Calculated properties

Calculations on LaGaTe2 (R-3m) with r²SCAN yield a density of 5.54 g/cm³, an E_hull (compound itself excluded from the hull) of 143 meV/atom and a cohesive energy per atom of 3.97 eV atom⁻¹. Calculations on Tl3In2AlCl18 (P21212) with r²SCAN yield a density of 3.60 g/cm³, an E_hull (compound itself excluded from the hull) of 30 meV/atom and a cohesive energy per atom of 2.76 eV atom⁻¹. Calculations on CuIn2AsS2 (I-4m2) with r²SCAN yield a density of 5.08 g/cm³, an E_hull (compound itself excluded from the hull) of 34 meV/atom, a cohesive energy per atom of 3.43 eV atom⁻¹ and a density of states at the Fermi level of 0.00 per eV per atom. Calculations on Ag4MnRu3(SO4)8 (C2/m) with r²SCAN yield a density of 4.22 g/cm³, an E_hull (compound itself excluded from the hull) of -2 meV/atom and a cohesive energy per atom of 4.31 eV atom⁻¹. Calculations on CsZr12Ge12Sb8Te4 (I4/mmm) with r²SCAN+rVV10 yield a density of 7.27 g/cm³, an E_hull (compound itself excluded from the hull) of 10 meV/atom, a cohesive energy per atom of 4.93 eV atom⁻¹ and a density of states at the Fermi level of 0.29 per eV per atom. Calculations on UW9O30 (P2/c) with HSE yield a density of 7.04 g/cm³ and an E_hull (compound itself excluded from the hull) of 38 meV/atom. Calculations on ScAl (Cmcm) with r²SCAN yield a density of 2.97 g/cm³, an E_hull (compound itself excluded from the hull) of 38 meV/atom, a cohesive energy per atom of 4.25 eV atom⁻¹ and a density of states at the Fermi level of 0.64 per eV per atom. With r²SCAN, we obtain for Li2Ni3Al2 (I4/mmm) a density of 4.62 g/cm³, a cohesive energy per atom of 3.85 eV atom⁻¹ and a density of states at the Fermi level of 0.358 per eV per atom. Calculations on ZnGaAsTe (P-3m1) with r²SCAN+rVV10 yield a density of 5.45 g/cm³, an E_hull (compound itself excluded from the hull) of 241 meV/atom, a cohesive energy per atom of 2.82 eV atom⁻¹ and a density of states at the Fermi level of 0.45 per eV per atom. Calculations on CsPaO3 (Fd-3m) with r²SCAN yield a density of 6.82 g/cm³, an E_hull (compound itself excluded from the hull) of -138 meV/atom and a cohesive energy per atom of 6.42 eV atom⁻¹. With HSE, we obtain for Zn15Sn2Ge15As32 (P-4) a density of 5.17 g/cm³ and an E_hull (compound itself excluded from the hull) of 31 meV/atom. With r²SCAN, we obtain for RbZr5ON5 (P21/m) a density of 6.57 g/cm³, a cohesive energy per atom of 6.63 eV atom⁻¹ and a density of states at the Fermi level of 0.096 per eV per atom. With r²SCAN, we obtain for Cu9Ga4 (P-43m) a density of 8.73 g/cm³, an E_hull (compound itself excluded from the hull) of -7 meV/atom, a cohesive energy per atom of 3.69 eV atom⁻¹ and a density of states at the Fermi level of 0.21 per eV per atom. Calculations on Gd3BiO6 (C2/m) with r²SCAN yield a density of 8.70 g/cm³, an E_hull (compound itself excluded from the hull) of 60 meV/atom and a cohesive energy per atom of 6.21 eV atom⁻¹. With r²SCAN, we obtain for Mg4SnTaN6 (C2) a density of 6.23 g/cm³, an E_hull (compound itself excluded from the hull) of 137 meV/atom, a cohesive energy per atom of 4.72 eV atom⁻¹ and a density of states at the Fermi level of 0.52 per eV per atom. Calculations on Ca3GaAs3 (Pnma) with r²SCAN yield a density of 4.01 g/cm³, an E_hull (compound itself excluded from the hull) of -22 meV/atom and a cohesive energy per atom of 3.73 eV atom⁻¹. Experiment gives it a density of 4.02 g/cm³ (orthorhombic, calculated from X-ray cell). With r²SCAN, we obtain for Nb3GeC2 (P63/mmc) a density of 7.82 g/cm³, an E_hull (compound itself excluded from the hull) of 33 meV/atom, a cohesive energy per atom of 6.99 eV atom⁻¹ and a density of states at the Fermi level of 0.46 per eV per atom. Calculations on Rb12Zn17SnS24 (C2) with r²SCAN yield a density of 3.80 g/cm³, an E_hull (compound itself excluded from the hull) of 21 meV/atom and a cohesive energy per atom of 3.12 eV atom⁻¹. With r²SCAN, we obtain for Na5WSbSe8 (C2) a density of 4.06 g/cm³, an E_hull (compound itself excluded from the hull) of 16 meV/atom and a cohesive energy per atom of 3.25 eV atom⁻¹. Calculations on Zr6N (P-31m) with r²SCAN yield a density of 6.43 g/cm³, an E_hull (compound itself excluded from the hull) of 18 meV/atom, a cohesive energy per atom of 6.14 eV atom⁻¹ and a density of states at the Fermi level of 0.84 per eV per atom. Calculations on Rb2Si4O9 (P63/m) with r²SCAN+rVV10 yield a density of 3.82 g/cm³, an E_hull (compound itself excluded from the hull) of -14 meV/atom and a cohesive energy per atom of 5.99 eV atom⁻¹. In the lab, Rb2Si4O9 (amorphous) shows a density of 2.862 g/cm³. With r²SCAN, we obtain for Zr2Si2SeS (P4mm) a density of 5.40 g/cm³, an E_hull (compound itself excluded from the hull) of 10 meV/atom, a cohesive energy per atom of 5.64 eV atom⁻¹ and a density of states at the Fermi level of 0.10 per eV per atom. With r²SCAN+rVV10, we obtain for Li5Cu3Te4 (P-43m) a density of 5.32 g/cm³ and a cohesive energy per atom of 3.25 eV atom⁻¹. Calculations on tetragonal BiOCl (P4/nmm) with r²SCAN+rVV10 yield a density of 7.75 g/cm³, an E_hull (compound itself excluded from the hull) of -119 meV/atom and a cohesive energy per atom of 3.71 eV atom⁻¹. As measured, it has a density of 7.76 g/cm³ (bismoclite, calculated from unit cell, X-ray density).